First-principles data

| formula | space group | experimental value | functional | result |
|---|---|---|---|---|
| L12 LuPt3 | Pm-3m | - | DFT-r2SCAN | bulk modulus B 202 GPa |
| CaF6LaNa | P3 | - | DFT-HSE06 | magnetic moment 0.0 Bohr magnetons per atom |
| elpasolite F6InK2Na | - | - | an optimally tuned hybrid with spin-orbit coupling | calculated E_g 10.9 eV |
| AgF4K | I4/mcm | density 3.81 g/cm³ (KBrF4 type, powder, X-ray density) | DFT-r2SCAN | ρ_calc 3.76 g cm⁻³; decomposition energy ΔE_d (compound minus competing phases) -82 meV per atom; cohesive energy 3.13 eV per atom |